## AuIn$_{2}$Ga [#160]
r²SCAN results
bulk modulus: 56 GPa

## Y$_{2}$ScCu$_{4}$Ge$_{2}$Si$_{2}$ [#71]
r²SCAN results
bulk modulus: 114 GPa